Calculated properties

According to r²SCAN, La<sub>2</sub>NiP<sub>2</sub> in I4/mmm, No. 139 (+3% biaxial strain in the (100) plane) has a unit-cell edge length c of 14.37 Å, a density of 5.097 g/cc, a mean nearest-neighbour distance of 2.468 Å, a min. La–1NN distance of 2.933 Å, a first-shell La bond distance (max.) of 3.007 Å and an out-of-plane strain normal to (100) of -1.582 %.
According to r²SCAN, In4Al2PSb5 in P3m1 (+3% biaxial strain in the (0001) plane, other dimensions held) has an energy relative to the unstrained structure of 19.60 meV per atom and a mean in-plane stress σ<sub>∥</sub> (positive = tensile) of 3.088 GPa.